At the DFT-PBEsol level, amorphous solid W60B15N25 (from a melt-quench simulation) (remark: some light atoms bonded to each other; a learned potential made the glass) shows a shortest B–B nearest-neighbor distance of 1.72 Å, a min. B-to-N NN distance of 1.43 Å, a min. B-to-W NN distance of 2.09 Å, a shortest N–N nearest-neighbor distance of 2.36 Å, a min. N-to-W NN distance of 1.88 Å and a shortest W–W nearest-neighbor distance of 2.52 Å.
At the r2SCAN on HSE06 geometries level, a beryllium dopant on a carbon site (BeC) in 4H-silicon carbide (4H polytype, charge +1, spin 3/2, on the quasi-cubic site of C, about C3v symmetry, nucleus: Si with 3 C at 1.87 Å and 1 Be at 2.10 Å, 2.1 Å from the atom with the most spin, mean of 3 alike) (remark: this charge is never the stable one; the isotropic part lacks core polarization) shows a ²⁹Si isotropic hyperfine coupling constant of -33.5 MHz and a ²⁹Si dipolar hyperfine coupling T (A∥ = a_iso + 2T) of -11.8 MHz.
According to HSE06 on r2SCAN geometries, an O atom (bonded to 3 In; 3.56 Å from the defect) at interstitial H (charge -1; as a hydroxyl; nearest metals In at 2.5 Å, In at 2.7 Å, In at 2.9 Å, In at 2.9 Å and In at 3.1 Å) in In2O3 with an amorphous structure (remark: such values missed their lab check; a learned potential made the glass; the structure isn't a minimum in HSE06; it may ionize in a larger cell; metals trap two of the electrons, and in HSE06 such forms are almost never as stable as charge +1) has a ¹⁷O quadrupolar coupling constant C_Q of 5.89 MHz.
According to optB88-vdW//rev-vdW-DF2, NO-covered Al-terminated NiAl(100) (simulation cell of 1.0 nm² in the surface plane) (remark: not checked against measurements; at best metastable in rev-vdW-DF2) has an average adsorption energy per adsorbate at a coverage of 4.0 nm⁻² (negative if bound) of -3.95 eV and an average adsorption energy per adsorbate at a coverage of 8.0 nm⁻² (negative if bound) of -3.92 eV.
According to binary-encounter-Bethe (BEB) theory on G0W0 levels//ωB97X-D3(BJ), gaseous BH2(tBu) (name: (tert-butyl)borane) (remark: not checked against measurements) has a position of the maximum in the electron ionisation cross-section of 72 eV.
According to r2SCAN + harmonic transition-state theory, a single F atom inserted into amorphous Ru70Ta30 (over-barrier hopping only, averaged over simulation cells) (remark: not checked against measurements; the glass itself settled at a site, which makes this unsure; a most stable site has a host atom moved to another place, and a lower one may have been missed; an unconverged hop may be higher; for H in metallic glasses such barriers are mostly above the measured ones; a learned potential made the glass; may be off by several orders of magnitude) has a base-10 logarithm of the diffusivity in m²/s at 25 °C of -40.9, a base-10 logarithm of the diffusivity in m²/s at 100 °C of -34.0 and a base-10 logarithm of the diffusivity in m²/s at 400 °C of -21.9.
According to r2SCAN ΔSCF, an O atom (neighbours Zn at 1.88 Å (which has 3 O), Zn at 1.99 Å (4 O), In at 2.25 Å (6 O), In at 2.53 Å (5 O); 2.4 Å from the defect) at an O vacancy (charge +2; the missing O was bonded to 1 Ga and 3 Zn; nearest metals Zn at 2.1 Å, Zn at 2.3 Å, Ga at 2.9 Å, Zn at 2.9 Å and Zn at 3.4 Å) in amorphous In-Ga-Zn oxide (In:Ga:Zn = 1:1:2) (remark: not checked against measurements; a learned potential made the glass; without the cell's charged background, about 0.2 eV higher per unit of positive charge) has an O 1s chemical shift in binding energy, referenced to the average of all O sites in the defect-free film of 0.53 eV.
At the HSE06-D3(BJ)//r2SCAN+rVV10 level, the reaction O-H* + BCl3 → O-BCl2* + HCl (first ligand exchange) on (001) surface of monoclinic HfO2, hydroxylated with 7.6 bridging OH per nm² (periodic cell with a 1.06 nm² cross section) (remark: r2SCAN+rVV10 missed its lab check on barriers; a higher saddle may lie on the way; a lower path may exist) shows a barrier height ΔE‡ referenced to the adsorbed reactant state of 1.08 eV, an E_TS relative to the separated reactants of -1.09 eV and a barrier for the reverse step from an intermediate of 1.77 eV.